With r²SCAN, we obtain for a neutral Pd vacancy (next to 9 Au and 3 Pd) in Pd3Au4 [Immm] (35-atom cell, Au-rich) a ΔE_f of 0.64 eV.